We ran DFT-r2SCAN on CrZnSbTe (space group R3m) and found that its enthalpy of formation is -0.23 eV per atom.
When Mn5ZrSi8O24 (space group P2) is calculated with r2SCAN+U+rVV10, the enthalpy of formation is -2.81 eV per atom.
When LiMn2SnN (space group P4/mmm) is calculated with DFT-r2SCAN, the enthalpy of formation is -0.44 eV per atom.
When LiYO2 (space group P2_1/c) is calculated with DFT-PBEsol, the enthalpy of formation is -2.99 eV per atom.
When CoPO4 (space group Pnma) is calculated with DFT-r2SCAN, the enthalpy of formation is -1.88 eV per atom.
We ran DFT-r2SCAN on NaMn2F5 (space group P-1) and found that its enthalpy of formation is -2.90 eV per atom.
When CuTiS2 (space group P-3m1) is calculated with DFT-r2SCAN, the enthalpy of formation is -1.05 eV per atom.
When RhO(OH) (space group P212121) (no spin) is calculated with r2SCAN+rVV10, the enthalpy of formation is -1.06 eV per atom.